{"formula": "Sr3LaV4O12", "sg": "I4/m", "xc": "r²SCAN+U", "magnitude of CQ(V) [MHz]": 3.68, "max. NQR freq. (V) [MHz]": 0.742}
{"formula": "UCo2Ge2", "sg": "I4/mmm, no. 139", "xc": "r²SCAN", "Co-site Vzz [×10²¹ V/m²]": -1.45, "Co-site field-gradient asymmetry parameter": 0.00, "magnitude of CQ(Co) [MHz]": 14.8, "max. NQR freq. (Co) [MHz]": 3.17, "Ge-site Vzz [×10²¹ V/m²]": 8.33, "Ge-site field-gradient asymmetry parameter": 0.00}
{"formula": "Ca2AgGeSi2", "sg": "Fmmm", "xc": "r²SCAN", "Ag 4d electron count per atom (filled states)": 9.8, "centre of gravity of the occupied Ag 4d states with respect to the Fermi energy [eV]": -5.86, "Ge 4s electron count per atom (filled states)": 1.4, "centre of gravity of the occupied Ge 4s states with respect to the Fermi energy [eV]": -9.26, "Ge 4p electron count per atom (filled states)": 3.6, "centre of gravity of the occupied Ge 4p states with respect to the Fermi energy [eV]": -3.13}
{"formula": "Ca2YMgTe4", "sg": "P2/m, no. 10", "xc": "r²SCAN+rVV10", "absorptive part of the interband relative permittivity at 0.5 eV": 6.3, "absorptive part of the interband relative permittivity at 0.75 eV": 3.6, "absorptive part of the interband relative permittivity at 1 eV": 2.7, "absorptive part of the interband relative permittivity at 1.25 eV": 1.5, "absorptive part of the interband relative permittivity at 1.5 eV": 0.66, "absorptive part of the interband relative permittivity at 2 eV": 0.89}
{"formula": "Pt9Zn2Sn", "sg": "P4/mmm, no. 123", "xc": "r²SCAN", "remark": "metallic, and in good metals electrons carry most of the heat", "K/μ": 3.12, "vl [km/s]": 4.25, "transverse sound velocity [km/s]": 2.01, "mean sound velocity vm [km/s]": 2.27, "Debye temperature θD [K]": 272, "theoretical minimum κL [W/(m K)]": 0.75}
{"formula": "Fe2Pd8Zn", "sg": "C2/m, no. 12", "xc": "r²SCAN", "calculated energy band gap [eV]": 0.00}
{"formula": "C12H12N4O2S", "sg": "P-1, no. 2", "xc": "r²SCAN+rVV10", "mean Bader effective charge QB of C [e]": 0.27, "mean Bader effective charge QB of H [e]": 0.10, "mean Bader effective charge QB of O [e]": -0.54, "mean Bader effective charge QB of N [e]": -0.91, "mean Bader effective charge QB of S [e]": 0.28}
{"formula": "Nb8Sn2Ge", "sg": "C2/m, no. 12", "xc": "r²SCAN", "closest Nb–Nb contact distance [Å]": 2.70, "shortest Nb–Ge bond length [Å]": 2.74, "shortest Nb–Sn bond length [Å]": 2.86}
{"formula": "FePd2Te2", "sg": "Ibam", "xc": "r²SCAN", "formation energy per atom [eV per atom]": -0.23}
{"formula": "Ba5Fe4S11", "sg": "Pmn21, no. 31", "xc": "r²SCAN+rVV10", "formation energy per atom [eV per atom]": -1.56}
{"formula": "Ca2MgPd4Ge3", "sg": "P-4m2", "xc": "r²SCAN", "L*": 83, "a*": -2, "CIE b*": 16, "C*": 16}
{"formula": "Sc4Co2CuZn", "sg": "R-3m, no. 166", "xc": "r²SCAN", "magnitude of CQ(Cu) [MHz]": 0.855, "max. NQR freq. (Cu) [MHz]": 0.427, "Zn-site Vzz [×10²¹ V/m²]": -0.22, "Zn-site field-gradient asymmetry parameter": 0.00, "magnitude of CQ(Zn) [MHz]": 0.644, "max. NQR freq. (Zn) [MHz]": 0.193}